## Zn2PCl [P-4m2]
r²SCAN+rVV10 results
ΔHf: -0.67 eV atom⁻¹

## LiF [Cmc21]
HSE06 results
computed band gap: 9.86 eV
expt.: LiF (rock-salt, Fm-3m): band gap 14.0 eV (approximate)

## Li2BaAg2Bi2 [R-3m]
PBEsol with the coupling to phonons results
Sommerfeld coefficient: 3.36 mJ/(mol K²)

## In2Ga4O9 [P63/mcm]
an optimally tuned hybrid (PBE-based) results
tuned short-range Hartree–Fock exchange fraction: 27.2 %
spread of the Wannier function used for tuning: 0.99 Å²

## Y3Pd2Si3 [Cmcm]
r²SCAN+rVV10 results
net transport spin polarization along the majority-spin direction: 0.0 %
root mean square Fermi velocity: 4.03 10⁵ m/s
min. plasma freq. over all directions: 1.54 eV
ρλ figure of merit: 32.4 10⁻¹⁶ Ω m²
best-axis ρλ product: 24.9 10⁻¹⁶ Ω m²
resistivity scaling figure of merit ρ0 × λ (worst axis): 77.4 10⁻¹⁶ Ω m²

## MgRh2Ga [Fm-3m]
PBEsol results
300 K nanowire resistivity for a square cross section 8 nm on a side: 17.9 μΩ cm

## BaZn2 [Imma]
PBE results
ΔHf: -0.20 eV atom⁻¹

## TeICl [P21/m]
r²SCAN+D4 results
magnetic moment per atom: 0.00 μB/atom

## CaTbBiTe [P4/mmm], temperature: 300, doping: 20
scattering in proportion to the density of states in PBEsol with spin-orbit coupling results
Seebeck coefficient at 300 K and an electron concentration of 10²⁰ cm⁻³ with a scattering rate proportional to the density of states: -24 μV K⁻¹
thermopower at p = 10²⁰ cm⁻³ and T = 300 K with a scattering rate proportional to the density of states: -25 μV K⁻¹

## MgZr3Fe8 [R3m]
r²SCAN, from the Fermi surface results
average plasma frequency: 2.55 eV

## calcite-type InBO3
r²SCAN+rVV10 results
ΔHf: -2.34 eV atom⁻¹

## Y2InH2 [I4/mmm]
r²SCAN results
ΔE vs. competing phases: -40 meV/atom
density of states at the Fermi energy: 0.25 per eV per atom

## BaZnSb8 [P4/nmm]
PBEsol results
density: 6.80 g/cm^3
density of states at the Fermi energy: 0.40 per eV per atom

## Mn3As2 [P42/nmc]
r²SCAN+rVV10 results
V/N: 20.3 Å³ per atom

## RbCaH3 [Pm-3m], start: r²SCAN
G0W0@r²SCAN results
G0W0-corrected r2SCAN minimum direct band gap: 6.22 eV
offset of the smallest direct gap above the band gap in G0W0 starting from r2SCAN: 0.00 eV

## AuZn2 [Cmcm]
r²SCAN results
min. plasma freq. over all directions: 7.91 eV
ωp (maximum over directions): 8.65 eV
root mean square Fermi velocity: 12.94 10⁵ m/s
ρλ figure of merit: 9.4 10⁻¹⁶ Ω m²
best-axis ρλ product: 8.8 10⁻¹⁶ Ω m²
resistivity scaling figure of merit ρ0 × λ (worst axis): 10.3 10⁻¹⁶ Ω m²

## MgTiB4 [Immm]
r²SCAN results
magnetic moment per atom: 0.00 μB/atom

## ScZrN2 [P4/mmm]
r²SCAN results
lowest principal value of ρe-ph at 300 K from the r2SCAN functional: 10.14 μΩ cm
ρ_max/ρ_min over crystal directions in r2SCAN: 1.09
electrical resistivity due to phonon scattering at 77 K, calculated with Ziman's formula and the r2SCAN functional: 0.57 μΩ cm
phonon-limited TCR at 300 K: 0.48 % per K
Drude momentum relaxation time at T = 300 K calculated with r²SCAN: 10.3 fs
ħω_p (r²SCAN): 6.65 eV

## MgPdAg2 [P4/mmm]
PBEsol results
V/N: 16.0 Å³ per atom

## K2NbO3(OH) [Cc]
HSE06 results
computed band gap: 3.37 eV

## MgBe4S5 [Cmc21]
r²SCAN, of the electrons alone results
refr. index: 2.172
Δn: 0.022

## AgScSe2 [R3m]
r²SCAN+rVV10 results
magnetic moment per atom: 0.00 μB/atom

## Ca4AuIn3 [Im-3m]
PBEsol results
density: 5.58 g/cm^3
density of states at the Fermi energy: 0.44 per eV per atom

## double perovskite Ba2YSbO6
r²SCAN+rVV10 results
density: 6.50 g/cm^3
cohesion energy: 5.90 eV atom⁻¹

## Zr3AlH [Pm-3m]
PBEsol results
ξ_clean: 160 nm
λep⟨(ħω)²⟩: 332 meV²
relative width of the superconducting gap distribution on the Fermi surface: 21 %
London penetration depth λL in the clean limit: 61 nm
electron-phonon-coupling-weighted log-average phonon energy: 17.6 meV

## LaMg2I7 [C2/m]
a calculation of effective masses (r²SCAN on HSE06+D3's structure, without spin-orbit coupling) results
average effective mass of holes: 1.57 m_e
DOS effective mass of electrons mde: 1.43 m_e
lightest principal electron mass: 0.70 m_e
splitting between the lowest and next conduction bands at the conduction band minimum: 0.18 eV
hole density-of-states effective mass: 2.47 m_e
lowest hole effective mass in any crystal direction: 0.84 m_e

## Zn4Al4Mo3O16 [P63mc]
r²SCAN results
ΔHf: -2.40 eV atom⁻¹

## wurtzite-stannite Cu2CdSiS4
r²SCAN results
high-frequency dielectric constant: 6.76

## CaPb2O3 [I4/mmm]
r²SCAN results
high-frequency dielectric constant: 7.16
minimum optical vibrational frequency: -114 cm⁻¹
maximum zone-center phonon frequency with LO-TO splitting: 515 cm⁻¹

## Cs2BrCl5 [P21/m]
HSE06 results
V/N: 37.2 Å³ per atom

## PdPt2CdIn2 [Cmmm]
r²SCAN+rVV10 results
V/N: 20.1 Å³ per atom

## Sr2MgH6 [P-3m1]
r²SCAN+rVV10 results
highest hole effective mass in any crystal direction: 2.11 m_e
energy separation between the highest and second-highest valence bands at the VBM k-point: 1.08 eV
smallest splitting between the lowest and next conduction bands near the conduction band minimum: 0.91 eV
minimum energy spacing between the highest and second-highest valence bands near the band edge: 0.29 eV